Formula & Space group & Functional & Vibrational Helmholtz energy A_vib at 50 K [meV atom⁻¹] & Vibrational Helmholtz energy A_vib at 100 K [meV atom⁻¹] & Vibrational Helmholtz energy A_vib at 200 K [meV atom⁻¹] & Vibrational Helmholtz energy A_vib at 298 K [meV atom⁻¹] & Vibrational Helmholtz energy A_vib at 600 K [meV atom⁻¹] & Vibrational Helmholtz energy A_vib at 1000 K [meV atom⁻¹] \\
\hline
Cr4OF11 & C2 & r2SCAN+U & 63 & 62 & 54 & 38 & -47 & -216 \\
CaTaO2N & Pmc21 & DFT (r2SCAN) & 64 & 62 & 53 & 35 & -54 & -229 \\
alpha-cristobalite-type BeF2 & - & DFT (r2SCAN) & 86 & 84 & 75 & 60 & -17 & -173 \\
Ag3Fe(CN)6 & P-31m & DFT (r2SCAN) & 94 & 90 & 75 & 52 & -53 & -244 \\
ScAlSe3 & Pnma & r2SCAN+rVV10 & 35 & 31 & 13 & -16 & -145 & -376 \\
BaSc3(BO3)4 & R32 & DFT (r2SCAN) & 91 & 89 & 82 & 68 & -8 & -159 \\
brannerite-type ZnV2O6 & - & DFT (r2SCAN) & 74 & 72 & 63 & 47 & -37 & -202 \\
V2Te9 & C2/c & r2SCAN+rVV10 & 21 & 13 & -16 & -56 & -224 & -506 \\
BaMg4Ge3 & P4/mmm & DFT (r2SCAN) & 32 & 28 & 10 & -19 & -151 & -385 \\
Ca3IrO6 & R-3 & DFT (r2SCAN) & 63 & 62 & 54 & 38 & -48 & -218 \\
Li2Cu3(SeO3)2(SeO4)2 & C2/c & DFT (r2SCAN) & 70 & 68 & 58 & 40 & -48 & -220 \\
PrY3S6 & P21/m & DFT (r2SCAN) & 35 & 33 & 16 & -10 & -134 & -356 \\
AgMnV2O7 & C2 & r2SCAN+U & 68 & 65 & 53 & 33 & -62 & -243 \\
MnPtTeO6 & P-31c & r2SCAN+U & 72 & 71 & 63 & 48 & -31 & -192 \\
Tm2Ni2Al & Immm & DFT (r2SCAN) & 27 & 22 & 1 & -32 & -177 & -427 \\
Hf2ZrNi4Bi2Sb2 & I-42m & DFT (r2SCAN) & 29 & 25 & 5 & -26 & -163 & -405 \\
La3CuGeSe7 & P63 & r2SCAN+rVV10 & 25 & 20 & -4 & -39 & -189 & -448 \\
hexagonal BaCl2 & - & r2SCAN+rVV10 & 22 & 16 & -9 & -45 & -202 & -470 \\
NpOCl4 & I4/m & r2SCAN+rVV10 & 34 & 28 & 6 & -26 & -166 & -411 \\
NiTiTeO6 & P-31c & r2SCAN+U & 74 & 73 & 66 & 52 & -24 & -180 \\
SrVSi2O6 & C2/c & r2SCAN+U & 85 & 84 & 77 & 64 & -9 & -159 \\
SrBiO3 & R3 & DFT (r2SCAN) & 48 & 45 & 31 & 7 & -104 & -308 \\
K3(B12H12)Br & R-3m & DFT (r2SCAN) & 170 & 168 & 160 & 149 & 94 & -20 \\
CoRu & Pmma & DFT (r2SCAN) & 36 & 34 & 20 & -5 & -123 & -338 \\